DFT results

According to PBEsol, C occupying an interfacial Si site in the coincidence-matched Si-terminated NiSi2(111)/Ta-terminated WC-type TaN(0001) heterostructure (solute coverage 1 atom per 0.88 nm², 7:12 coincidence cell, 10.9° rotation, TaN strained -1% and -1%) (remark: not checked against measurements; an idealized interface, with no sites tried inside the TaN) has a segregation energy from its most stable form, off the lattice sites beside an empty Si site, in bulk NiSi2 (negative if bound) (most stable site) of -2.35 eV.